According to DD-PBE0 on HSE06 geometries, N on Ga's site in wurtzite GaN (space group P63mc) (charge +1, spin 1/2, about C3v symmetry, nucleus: Ga with 4 N at 1.87 to 1.96 Å, 3.51 Å from the atom with the most spin, mean of 3 alike) (remark: the isotropic part lacks core polarization) has a gallium-69 contact hyperfine constant of -26.4 MHz and a ⁶⁹Ga anisotropic hyperfine parameter b (A∥ = a + 2b) of -0.91 MHz.
According to DD-PBE0 on HSE06 geometries, Al replacing Ga neighboring a missing Ga atom in β-gallium oxide (charge -1, spin 1, on the Ga site with 4 O at a mean 1.84 Å and the Ga site with 4 O at a mean 1.84 Å, about C2h symmetry, nucleus: Ga with 4 O at 1.82 to 1.88 Å, 3.23 Å from the atom with the most spin, mean of 4 alike) (remark: the isotropic part lacks core polarization) has a gallium-69 contact hyperfine constant of -1.53 MHz and a ⁶⁹Ga anisotropic hyperfine parameter b (A∥ = a + 2b) of 0.20 MHz.
According to PBEsol on HSE06 geometries, a Ga-on-Zn antisite neighboring a native O interstitial in monoclinic InGaZnO4 (IGZO) (space group P2/m, #10) (Ga and Zn ordered in rows, charge 0, spin 1/2, about C1 symmetry, nucleus: Ga with 5 O at 1.82 to 2.25 Å, 4.21 Å from the atom with the most spin) (remark: this charge is never the stable one; the isotropic part lacks core polarization) has a gallium-69 contact hyperfine constant of 31.2 MHz and a ⁶⁹Ga anisotropic hyperfine parameter b (A∥ = a + 2b) of 2.99 MHz.
At the r2SCAN on HSE06 geometries level, interstitial H in zinc-blende GaP (space group F-43m) (charge 0, spin 1/2, about C3v symmetry, nucleus: Ga with 4 P at 2.35 to 2.38 Å and 1 H at 2.53 Å, 3.9 Å from the atom with the most spin, mean of 3 alike) (remark: this charge is never the stable one; the isotropic part lacks core polarization; in a test radical the isotropic part was over 25% off the all-electron value) shows a gallium-69 contact hyperfine constant of 239 MHz and a ⁶⁹Ga anisotropic hyperfine parameter b (A∥ = a + 2b) of 8.47 MHz.